crystal & symmetry & method & E$_{form}$ [eV atom⁻¹] \\
\hline
SrLaAlSiO6 & F-43m & r2SCAN & -3.4 \\